Calculated properties

| formula | space group | functional | density [g/cm³] | mean distance to the nearest neighbour [Å] | lattice constant a [Å] | lattice constant b [Å] | lattice constant c [Å] | mean distance from the Cu site to its 9 nearest neighbours [Å] |
|---|---|---|---|---|---|---|---|---|
| intermetallic Sc2CuGa2 | Amm2 | r2SCAN | 5.600 | 2.626 | 3.179 | 4.157 | 13.14 | 2.727 |